{"compound": "W-4Os (ε_glide = −1%)", "method": "VASP (PBE) with frozen cores", "remark": "counted from the easy core", "screw dislocation hard-core energy [meV per b]": 139}